DFT results

Calculations on monoclinic InTaO4 (110) covered by tetragonal RbAlF4 (001), fit 2 with r2SCAN+rVV10 with HSE06 band edges yield a valence offset (film less substrate) of -0.552 eV and a conduction offset (film less substrate) of 3.75 eV.
Calculations on a Cd contact to InP (100) with r2SCAN with HSE06 band edges (remark: this method failed a lab check: a barrier's change between two contacts on one III–V crystal; this method failed a lab check: a barrier's change between two nitrides or other such compounds on Si or Ge) yield an electron barrier of 0.703 eV and a hole barrier of 0.633 eV.